Simulation summary

Within Slack's formula on r2SCAN's elastic constants, Mg2ZnS3 (space group Cmc21) is found to have a κ_lat at 300 K from Slack's equation of 2.16 W/m·K.